DFT results

formula, space group, system, theory, remark, result
TiSi, Pnma, "bound He–vacancy pair, with the vacancy on the Ti site,, He coordination: 7 Si + 6 Ti", r2SCAN, "rough, from a coarse k-mesh", V_rel 1.9 Å3
the gas-phase dissociative electron attachment e⁻ + Nb(tBu)F4 → NbF4 + tBu⁻, -, -, r²SCAN-D4//ωB97X-D3(BJ), not checked against measurements, 0 K thermochemical limit for the reaction 2.19 eV
CH3C(CH2)NH2 adsorbed on the Al-terminated NiAl(100) surface, -, -, optB88-vdW//rev-vdW-DF2, the same calculation in rev-vdW-DF2 missed its lab check on binding energies, "harmonic-oscillator adsorption free energy at 10 Pa, 200 °C -1.21 eV; harmonic-oscillator adsorption free energy at 10 Pa, 300 °C -0.92 eV; harmonic-oscillator adsorption free energy at 10 Pa, 400 °C -0.62 eV"
gas-phase dissociation LaCl3(PMe3) → LaCl2(PMe3) + Cl, -, -, r²SCAN-D4//ωB97X-D3(BJ), not checked against measurements, "bond strength (BDE, 0 K) 5.54 eV"
amorphous Ga-Zn oxide (Ga:Zn = 1:2), -, "O atom (bonded to 1 Ga and 3 Zn; to 3 Zn without the defect; 3.99 Å from the defect) at an O vacancy with one H 3.9 Å away (charge -1; as H on metal; the missing O was bonded to 1 Ga and 3 Zn; the metals nearest to the vacant site are Zn at 1.5 Å, Zn at 1.6 Å, Zn at 1.8 Å, Zn at 2.0 Å and Zn at 3.3 Å)", LAK on r²SCAN geometries, "such values missed their lab check; a learned potential made the glass; metals trap two of the electrons, and in HSE06 such forms are almost never as stable as charge +1", C_Q(¹⁷O) 2.52 MHz
the reaction Ru(EtCp)2* + H* → Ru(EtCp)* + EtCpH* on Al-terminated RuAl(100) precovered with 13.6 H per nm², -, "1.61 nm² cell, EtCpH: 1-ethylcyclopentadiene", harmonic transition-state theory on rev-vdW-DF2, "this method missed its lab check on clean surfaces' barriers; only an estimate, as no saddle converged; may be too fast, as any rise to the separated fragments isn't counted", "common logarithm of the rate constant of the forward reaction in s⁻¹ per site, at 200 °C and unit coverages -5.0; common logarithm of the rate constant of the forward reaction in s⁻¹ per site, at 300 °C and unit coverages -2.1; common logarithm of the rate constant of the forward reaction in s⁻¹ per site, at 400 °C and unit coverages 0.0"
(001)-oriented polar orthorhombic Hf0.5Zr0.5O2 (space group Pca2_1) between short-circuited (111)-oriented silver electrodes, -, "thickness = 8 cation planes, ordered alloy configuration, misfit strain applied to the fcc Ag electrodes, abrupt interfaces and a single domain assumed, polarization w.r.t. nonpolar cubic fluorite", r²SCAN+rVV10, the same calculation in HSE06 missed its lab check, electron barrier Φe at the interface with positive bound polarization charge 2.29 eV
wurtzite BeO, -, "B–F defect pair (B_Be–F_O), most stable geometry for each charge state", HSE06, not checked against measurements, "trace of the relaxation volume tensor for q = -1, EF at the VBM 10.7 Å3; relaxation volume at charge -1, Fermi level at the bottom of the conduction band 2.7 Å3; rate of change of the formation energy with equibiaxial tensile strain in (001), charge -1, Fermi level at the top of the valence band -339 meV/%; minimum ∂E_form/∂ε over orientations, uniaxial tension along [100] with lateral relaxation, charge state -1, Fermi level at Ev -147 meV/%; max. dE_f/dε over orientations (uniaxial stress ∥ [100], tensile ε > 0, q = -1, EF = E_VBM) -93 meV/%"
amorphous In-Ga-Zn oxide (In:Ga:Zn = 1:3:6), -, "Zn atom (bonded to 4 O; 3.63 Å from the defect) at interstitial H (charge -1; as a hydroxyl; nearest metals Zn at 2.4 Å, Ga at 2.4 Å, Zn at 2.5 Å, Zn at 2.6 Å and Ga at 2.6 Å)", HSE06 on r²SCAN geometries, "such values missed their lab check; a learned potential made the glass; metals trap two of the electrons, and in HSE06 such forms are almost never as stable as charge +1; includes a lasting rearrangement of the glass", ⁶⁷Zn NQCC (C_Q) -14.9 MHz
"HfO2:(Si,Sn) in the polar Pca2₁ phase, on 6.25% and 6.25% of cation sites respectively", -, "zero stress, one Hf28Si2Sn2O64 SQS supercell, coherent switching, oxygen moving across the cation planes, Pbcm pathway", r²SCAN+rVV10, not checked against measurements; the polar phase is strongly distorted, "switching barrier Eb 176.7 meV per formula unit; energy of the polarization-reversed state with respect to the starting state, for a fixed dopant arrangement 3.9 meV per formula unit; c-axis spontaneous polarization, half the polarization change on switching 88.4 μC/cm²"
diamond cubic Si, -, "Zn–Co defect pair (Zn_Si–Co_i), charge -1, spin 1, about C3v symmetry, nucleus: Si with 4 Si at 2.34 to 2.39 Å and 1 Co at 2.48 Å, 2.48 Å from the atom with the most spin, mean of 3 alike", HSE06, the isotropic part lacks core polarization, ²⁹Si A-tensor principal component of least magnitude -4.48 MHz; ²⁹Si A-tensor principal component of second-largest magnitude -5.44 MHz; largest-magnitude principal value of the ²⁹Si hyperfine tensor -6.71 MHz
amorphous HfO2 with 6.7 F per nm², -, "surface Hf atom (bonded to 4 O and 2 F, and to N of the adsorbate; 3.3 Å below the adsorbate-free surface's top heavy atom) beside intact adsorbed N2H4, coverage 0.84 per nm²", HSE06 ΔSCF on r²SCAN+rVV10 geometries, "its lab check passed, but had no case like this; one small patch, and a learned potential made the glass; the surface is metastable, as it has a lower form; its calibration, in a metal, may not carry over; a bond of the surface opens; less sure for a transition metal in a compound", "Hf 4f7/2 binding energy (referenced to the vacuum level of the adsorbate-free surface, calibrated to one measured line) 22.64 eV"